Simulation summary

## orthorhombic In3CrF6 (Pnnm, orthorhombic)
r²SCAN+U results
ΔHf: -2.33 eV/atom

## monoclinic GaVO4 (11-1) surface (P2/c, monoclinic)
r2SCAN meta-GGA results
γ_surf: 0.71 J m⁻²

## orthorhombic Fe5Ir3 (221) surface (Cmmm, orthorhombic)
r2SCAN meta-GGA results
γ_surf: 2.46 J m⁻²

## rhombohedral Mn4Co8Ga3Ge (R-3m, rhombohedral)
r2SCAN meta-GGA results
shear modulus G: 106 GPa
Young's modulus: 269 GPa

## monoclinic AlI3 (C2/m, monoclinic)
HSE06 hybrid DFT results
computed minimum vertical gap between the valence and conduction bands: 4.16 eV

## orthorhombic ZnGeAsP (I212121, orthorhombic)
HSE06 hybrid DFT results
computed minimum vertical gap between the valence and conduction bands: 1.76 eV

## triclinic C2S7Cl6 (P-1, triclinic)
r²SCAN+rVV10 results
D_calc: 2.07 g cm⁻³
energy above the convex hull of competing phases: 95 meV/atom
cohesive energy: 3.09 eV/atom

## Pd3Ge (I4/mcm), (211) surface
r2SCAN meta-GGA results
γ_surf: 1.44 J m⁻²